Simulation summary

chalcopyrite CuAlSe₂, sulfur incorporated on the selenium sublattice (S_Se), substitution level 1/16 by r²SCAN -> lattice constant a 5.578 Å, lattice constant c 11.00 Å, mean distance from the doped site to its 4 nearest neighbours 2.293 Å, change in volume per atom -1.004 %
Hf4ZrTi3O4 [Cm] by GGA-PBEsol -> density of states within about 0.4 eV of the Fermi level 0.378 states/eV per atom, energy of mixing from HfTiO and HfZrO in the P2/m structure 13.03 meV/atom